Compound & Space group & Case & Theory & Result \\
\hline
Ti2ZnN & Cmcm & - & r2SCAN & Wulff shape elongation 1.01; flatness of the equilibrium crystal shape 1.17; Wulff area fraction of the main facet family 38 %; weighted surface energy of the Wulff shape 1.889 J m⁻²; formation energy of a 5 nm nanoparticle -0.979 eV per atom; Wulff shape sphericity Ψ 0.90 \\
VNi & I4$_{1}$/amd, tetragonal & (105) surface & r2SCAN & γ$_{surf}$ 2.7 J m⁻² \\